crystal  space group  case  method  remark  result
LaCuIn  P-62m  (10-10) surface, 12.9 Å film  AM05  -  work function Φ 2.15 eV
Cs2NaErCl6  #225  -  PBEsol+U  -  maximum site-projected spin moment 2.939 μ_B
CuFeSb  #129  (100) surface plane, thickness t = 9.6 Å  r2SCAN+rVV10  doubtful: it includes the strain energy of another functional's geometry  specific surface energy 1.35 J/m^2
Sc3O  #182  -  DFT (PBEsol)  -  near-Fermi-level density of states (DOS, window half-width ≈ 0.4 eV) 1.241 states/eV per atom
In5GaP5As  Pmm2  neutral P interstitial, 24-atom cell, from the pure elements  DFT (PBEsol)  doubtful  defect formation energy 2.48 eV
EuCl2  #62  -  DFT (r2SCAN)  -  maximum site-projected spin moment 6.931 μ_B
TiPd2  #139  Cd atom occupying a Ti lattice site, 1 of 9 replaced  hybrid DFT (HSE06)  -  substitution energy 1.44 eV
NbW2Mo3  #65  (010) surface plane, thickness t = 9.5 Å  PET-OMAD-S (machine-learned potential)  -  specific surface energy 4.01 J/m^2